Task: estimate the ωB97M-V/SMD//B3LYP-D4 result for the wet-etch step in which aqueous HF2⁻ breaks the Si-Ge bond of the SiGe cluster model SiH2(GeH3)-GeH3 (+1 explicit H2O, [etchant] = 1 M, associative route) (remark: this method missed its lab check; a lower path may exist; with so few waters the barrier may be far off; ωB97M-V's barriers for Ge and SiGe are far above those from measured etch rates).
Answer: gas-phase electronic contribution to the activation free energy at 25 °C 11.2 kJ/mol, solvation contribution to the Gibbs free energy of activation (implicit solvent, 25 °C) 52.9 kJ/mol, vibrational zero-point term in the activation Gibbs energy at T = 25 °C -13.2 kJ/mol, ΔH_therm contribution to ΔG‡(25 °C) 1.8 kJ/mol and entropy correction (-TΔS) to the Gibbs activation energy at 25 °C 44.0 kJ/mol

Q: What does HSE06 on r²SCAN geometries give for an O atom (bonded to 1 In and 2 Ga; 3.67 Å from the defect) at interstitial H (charge +1; as a hydroxyl; nearest metals Ga at 2.3 Å, Ga at 2.6 Å, Ga at 2.8 Å, Ga at 2.8 Å and Ga at 2.8 Å) in amorphous ternary oxide containing indium and gallium in a mole ratio of 1 to 5 (remark: such values missed their lab check; a learned potential made the glass; the sign means little, as η is near 1)?
A: The NQCC C_Q for ¹⁷O is -5.01 MHz.

Q: What does DD-PBE0 on HSE06 geometries give for molybdenum on the aluminum site in wurtzite AlN (P63mc, no. 186) (+2 charge state, S = 1/2, symmetry close to Cs)?
A: The combined contribution of all aluminum atoms to the net spin magnetisation is 0.07 electrons, the combined contribution of all molybdenum atoms to the net spin magnetisation is 0.76 electrons and the combined contribution of all nitrogen atoms to the net spin magnetisation is 0.17 electrons.

Task: estimate the rev-vdW-DF2 result for CN on the Al/Co-terminated (110) surface of CoAl at an initial N coverage of 4.4 atoms nm⁻² (surface cell area 0.91 nm²) (remark: this method missed its lab check on clean surfaces).
Answer: formation energy (gas-phase references: CH4, NH3, H2) 1.88 eV and change in adsorbate binding energy from the clean surface (positive = weakened, negative = strengthened) 0.25 eV

Q: What does r²SCAN+rVV10//rev-vdW-DF2 give for dissociation of adsorbed SiH2I2 into SiHI2* and H* on Ni-terminated δ-Ni2Si(100) (lattice parameters b < a < c) bearing 13.4 Si atoms per nm² (surface cell area 1.05 nm²) (remark: not checked against measurements; the surface itself rearranges)?
A: The ΔE of reaction with adsorbates at infinite separation is -1.94 eV.

Q: What does ωB97M-V//ωB97X-D3(BJ) (ωB97X-V for some structures) give for the reactant complex of the gas-phase ligand exchange WH3(O)Cl + AlH3 → WH4(O) + AlH2Cl (singlet) (remark: not checked against measurements)?
A: The enthalpy relative to the separated reactants at 298 K is -121.0 kJ/mol.

Task: estimate the PBEsol ΔSCF on r²SCAN+rVV10 geometries result for a C atom (in C9H15Pt; bonded to 3 C and Pt) of the adsorbed product of the step Pt(MeCp)Me3 → C9H15Pt* + H* (Pt(MeCp)Me3 dissociates at a C-H bond of the ring's methyl) on Pt(111), with a quarter layer of O in fcc hollows (2×2) (coverage 0.94 per nm²) (remark: its lab check passed, but had no case like this; the program warned about the relaxation's electronic state; the product may have lower forms).
Answer: C 1s core-level binding energy relative to EF (calibrated against one experimental peak) 284.56 eV

Task: estimate the PBEsol on r²SCAN geometries result for Fe on C's site in WC (P-6m2) (remark: not checked against measurements).
Answer: solution energy of Fe relative to bulk Fe and diamond 6.42 eV